DFT results

When Sr3SnS4 in Pmmm is calculated with HSE06, the calculated E_gap is 2.01 eV.
We ran HSE06 on Ba6ZrO8 in Fm-3m and found that its calculated E_gap is 4.00 eV.
We ran r2SCAN0 on Te2O5 in P21 and found that its calculated E_gap is 4.49 eV.
When Mn3PaO6 in P1 is calculated with HSE06, the calculated E_gap is 2.65 eV.
When CsVN2 in Fd-3m is calculated with HSE06, the calculated E_gap is 1.26 eV.
When InAlSeS2 in Cmc21 is calculated with HSE06+D3, the calculated E_gap is 2.65 eV.
We ran HSE06 on Zn4BeS5 in I-4 and found that its calculated E_gap is 3.88 eV.
We ran r²SCAN on CaAl2As2O7 in R32 and found that its calculated E_gap is 4.69 eV.
When Ca2BeN2 in I4/mmm is calculated with r²SCAN, the calculated E_gap is 1.47 eV.
We ran HSE06 on NdNb2O6F in Imma (remark: 4f levels left out) and found that its calculated E_gap is 3.97 eV.
We ran r²SCAN on antiperovskite Fe3RhN in Pm-3m and found that its calculated E_gap is 0.00 eV.
When SrCoN in P42/mmc is calculated with r²SCAN, the calculated E_gap is 0.00 eV.